Calculated properties

[scalar-relativistic r²SCAN] Tc–Pt pair (neutral atoms, isolated), lowest electronic state found, positive if the Pt end is positive: net electric dipole at a pair distance of 0.4 Å = -5.59 D, net electric dipole at a pair distance of 0.45 Å = -0.02 D, net electric dipole at a pair distance of 0.5 Å = -2.52 D, net electric dipole at a pair distance of 0.6 Å = -4.04 D, net electric dipole at a pair distance of 0.7 Å = -2.10 D, net electric dipole at a pair distance of 0.8 Å = -1.58 D
[HISS] a-InGaZnO4 (cooled at 3 K/ps) with interstitial Cl, at a site where it rests at charge -1 as a chloride ion, with Cl bonded to Zn at 2.41 Å, In at 2.58 Å, Fermi level at the conduction band minimum, against ½Cl2 (remark: a learned potential made the glass; not checked against measurements; one site in one model): ΔEf (charge -1) = -0.40 eV
[HSE06 on r²SCAN+rVV10 geometries] polar o-HfO2 co-doped on the cation sublattice with Al (12.5%) and Ta (12.5%), stress-free, one quasi-random Hf24Al4Ta4O64 cell, lowest unconstrained path found for polarization reversal in 32 formula units (remark: not checked against measurements; the path passes a structure below both polar states): energy barrier to polarisation reversal, ΔEb = 11.5 meV per formula unit
[ωB97M-V/SMD//B3LYP-D4] attack of HF2⁻, accompanied by NH4⁺, that cleaves the Si–O bond of Si(OSiH3)2(OH)-OSiH3 (a molecular model of SiO2) in water, 3 further explicit waters, etchant at 1 mol/L, its parts already together, associative path (remark: this method missed its lab check): electronic part (gas phase) of the Gibbs activation barrier at 25 °C = -37.8 kJ mol⁻¹, solvation contribution to the Gibbs free energy of activation (implicit solvent, 25 °C) = 16.4 kJ mol⁻¹, ZPE part of the Gibbs barrier (25 °C) = 14.4 kJ mol⁻¹, thermal enthalpy contribution to the Gibbs free energy of activation at 25 °C = -4.8 kJ mol⁻¹, contribution of the entropy of activation to ΔG‡ at 25 °C (−TΔS‡) = 67.9 kJ mol⁻¹
[LAK on r²SCAN geometries] amorphous mixed oxide of indium, gallium and zinc in the atomic proportions 1:1:4, Zn atom (bonded to 4 O; 2.06 Å from the defect) at an O vacancy holding one H (charge +1; as H on metal; the missing O was bonded to 4 Zn; nearest metals Zn at 2.1 Å, Zn at 2.3 Å, Zn at 2.4 Å, Zn at 2.6 Å and Zn at 3.3 Å) (remark: such values missed their lab check; a learned potential made the glass; includes a lasting rearrangement of the glass): ⁶⁷Zn quadrupole coupling constant (C_Q) = 21.8 MHz
[transition-state theory on r²SCAN+rVV10] a-Si3N4 with 4.3 NH2/nm² and 4.3 NH/nm², MoCl5 adsorbed on a full inhibitor layer of hexafluoroacetylacetone (enol) (bound by Hhfac + NH2* → C5HO2F6* + NH3; 1.7 per nm²), less one molecule per cell,, 1.16 nm² cell (remark: not checked against measurements; one patch of a glass that a learned potential made; the slab has a lower form; with estimated vibrations): Arrhenius desorption activation energy of the intact molecule at 400 °C = 1.25 eV, log₁₀ of the Arrhenius prefactor for desorption of the intact molecule, in s⁻¹, at 400 °C = 18.0, decadic logarithm of the molecular desorption rate constant in s⁻¹ at 250 °C = 5.9, decadic logarithm of the molecular desorption rate constant in s⁻¹ at 400 °C = 8.6, decadic logarithm of the molecular desorption rate constant in s⁻¹ at 550 °C = 10.3
[transition-state theory on rev-vdW-DF2//r²SCAN+rVV10] bare (0001) face of ruthenium, reaction [C6H17N2Si]* + Ru(dmbd)(CO)3 → [C6H17N2Si]Ru(dmbd)(CO)2* + CO (Ru(dmbd)(CO)3 = tricarbonyl(2,3-dimethylbutadiene)ruthenium) at a full inhibitor layer of bis(dimethylamino)dimethylsilane (bound by SiMe2(NMe2)2 → SiC6H17N2* + ½ H2; 1.9 per nm²), 1.57 nm² cell, gas at 10 Pa (remark: not checked against measurements; an unconfirmed saddle; with estimated vibrations): log10 of the net rate per site in s⁻¹ at 150 °C, ignoring competing reactions = -17.2, log10 of the net rate per site in s⁻¹ at 250 °C, ignoring competing reactions = -14.5, log10 of the net rate per site in s⁻¹ at 350 °C, ignoring competing reactions = -12.6
[PBEsol] Co [P6_3/mmc, hexagonal], cleavage along a (0001) plane doped with Pd at Co sites, 4.78 Pd per nm² or 1 per 4 primitive cells of the plane, neutral cell, cut between atomic planes 1.98 Å apart (remark: not checked against measurements): ideal work of separation to form two relaxed surfaces = 4.55 J m⁻²